Calculated properties

| Compound | Space group | System | Method | Density of states within about 0.4 eV of the Fermi level [states/eV per atom] |
|---|---|---|---|---|
| V2TaSi6 | C222, #21 | neutral point defect Va_{Ta}, 36-atom cell | r2SCAN+SOC | 0.365 |